{"formula": "HgTeSe2", "sg": "C2/m, no. 12", "xc": "r2SCAN+D3(BJ)", "remark": "doubtful", "CBM effective mass [m₀]": 0.24}
{"formula": "In4Al3P6As", "sg": "R3m", "case": "Sn substituting for In (site 1 of 4), 1 in 12", "xc": "HSE06", "remark": "doubtful: it includes the strain energy of another functional's geometry", "energy of substitution [eV]": 1.64}